Task: estimate the r2SCAN+SOC result for NaBaCdSb (P4/nmm, #129) (remark: doubtful: it includes the strain energy of another functional's geometry).
Answer: energy difference ΔE with respect to the F-43m ordered configuration 141.1 meV atom⁻¹